GaAlIn2O6 (space group R-3, no. 148) (at 15 GPa) was studied in DFT (PBE), where its unit-cell edge length a equals 5.211 Å, its c-axis lattice parameter equals 12.77 Å, its mass per unit volume equals 7.008 g/cc, its average distance from each atom to its closest neighbor equals 1.925 Å and its average nearest-neighbor distance at the 3-coordinate In site equals 2.062 Å.
Within DFT (PBEsol), Sn2GeSi (space group Pmm2, no. 25) is found to have a unit-cell edge length a of 4.224 Å, a length of lattice vector b of 4.288 Å, a c-axis lattice parameter of 6.096 Å, a mass per unit volume of 5.085 g/cc and an average distance from each atom to its closest neighbor of 2.549 Å.
Within DFT-LDA, Hf3MoN4 (space group Pmn21) is found to have a unit-cell edge length a of 5.693 Å, a length of lattice vector b of 5.970 Å, a c-axis lattice parameter of 5.156 Å, a mass per unit volume of 13.03 g/cc, an average distance from each atom to its closest neighbor of 2.209 Å and a smallest first-neighbour distance of molybdenum of 2.199 Å.
SnGe (space group C2/m, no. 12) (+3% isotropic strain within the (010) plane) was studied in DFT (PBEsol), where its unit-cell edge length a equals 6.314 Å, its length of lattice vector b equals 5.326 Å, its c-axis lattice parameter equals 6.192 Å, its mass per unit volume equals 6.954 g/cc, its average distance from each atom to its closest neighbor equals 2.733 Å and its smallest first-neighbour distance of tin equals 2.832 Å.